Simulation summary

With r²SCAN on r²SCAN+rVV10 geometries, we obtain for an F atom (bonded to Ga; accepting an H bond from O; one of 2 alike) of intact adsorbed GaF3 on α-cristobalite SiO2(101) with 4.9 single silanols per nm² (coverage 0.61 per nm²) a F Bader charge (ground state) of -0.73 e, a QTAIM charge of F in the presence of the core hole, including the hole's charge of 0.04 e and an adsorbate Bader electron gain in the core-hole state (overstates charge transfer) of 0.12.

Calculations on an F atom (in F3Si; bonded to Si, and to Al of the surface) of reacted SiF4 (split into F3Si (on Al, F and O) and F (on Al)) on a-Al2O3 (7.2 F/nm²) (coverage 0.90 per nm²) with r²SCAN on r²SCAN+rVV10 geometries (remark: one small patch, and a learned potential made the glass; the surface is metastable, as it has a lower form; other products may be lower) yield a F Bader charge (ground state) of -0.86 e, a QTAIM charge of F in the presence of the core hole, including the hole's charge of -0.05 e and an adsorbate Bader electron gain in the core-hole state (overstates charge transfer) of 0.13.